{"compound": "SnAuEr", "space_group": "P63mc", "method": "GGA-PBEsol", "net magnetization [Bohr magnetons per atom]": 0.9}
{"compound": "(110)-oriented Ni2PdPtFe2 surface", "space_group": "P4/mmm", "system": "7.4 Å thin film", "method": "HISS", "net magnetization [Bohr magnetons per atom]": 1.5}
{"compound": "(11-20)-oriented NiCo2Ru surface", "space_group": "P-6m2", "system": "5.1 Å thin film", "method": "HSE", "net magnetization [Bohr magnetons per atom]": 1.7}
{"compound": "rhombohedral CrCl3", "space_group": "R-3", "system": "free-standing 2D crystal, layer number N = 1", "method": "LDA", "net magnetization [Bohr magnetons per atom]": 0.8}
{"compound": "VIr2", "space_group": "I41/amd", "system": "(001) surface, 11.5 Å film", "method": "r²SCAN", "net magnetization [Bohr magnetons per atom]": 0.2}
{"compound": "MnLa2KO5", "space_group": "Immm", "method": "optB86b-vdW", "net magnetization [Bohr magnetons per atom]": 0.4}
{"compound": "(11-20)-oriented Ga3Co4Mg surface", "space_group": "R-3m", "system": "4.0 Å thin film", "method": "GGA-PBEsol", "net magnetization [Bohr magnetons per atom]": 0.5}
{"compound": "Zn2Pu", "space_group": "Fd-3m", "method": "LDA+SOC", "net magnetization [Bohr magnetons per atom]": 1.6}
{"compound": "(010)-oriented Ga5Co6Hf surface", "space_group": "Cmmm", "system": "18.3 Å thin film", "method": "HSE", "net magnetization [Bohr magnetons per atom]": 0.6}
{"compound": "(0001)-oriented Fe3Mn surface", "space_group": "P63/mmc", "system": "9.7 Å thin film", "method": "TM", "net magnetization [Bohr magnetons per atom]": 3.1}
{"compound": "Ni5Cu2", "space_group": "C2/m", "method": "LDA", "net magnetization [Bohr magnetons per atom]": 0.3}
{"compound": "CrCa3N3", "space_group": "Cmcm", "method": "HSE", "net magnetization [Bohr magnetons per atom]": 0.1}
{"compound": "(010)-oriented Cr2MnAg2S6 surface", "space_group": "C2/m", "system": "5.1 Å thin film", "method": "r2SCAN+rVV10", "remark": "doubtful: the run may have ended in a false, metastable or unconverged electronic or spin state", "net magnetization [Bohr magnetons per atom]": 0.6}
{"compound": "(100)-oriented OsCs2Cl5Br surface", "space_group": "I4mm", "system": "10.9 Å thin film", "method": "HSE12s", "net magnetization [Bohr magnetons per atom]": 0.2}
{"compound": "(100)-oriented Fe2Ge surface", "space_group": "I4/mmm", "system": "7.6 Å thin film", "method": "GGA-PBEsol", "net magnetization [Bohr magnetons per atom]": 1.5}
{"compound": "(110)-oriented GaIrFeTi surface", "space_group": "F-43m", "system": "4.2 Å thin film", "method": "HSE", "remark": "doubtful", "net magnetization [Bohr magnetons per atom]": 0.4}